| Compound | Space group | Case | Functional | Theoretical absorption onset offset E_onset − Eg [eV] | Theoretical Kane energy parameter of the lowest vertical band-to-band transition [eV] | Refractive index at a wavelength of 589 nm | Δn(589 nm) |
|---|---|---|---|---|---|---|---|
| ZnInGaSe4 | I-4 | gap: own, wavelength: 589, thickness: 500 | r2SCAN | 0.04 | 6.95 | 2.81 | 0.049 |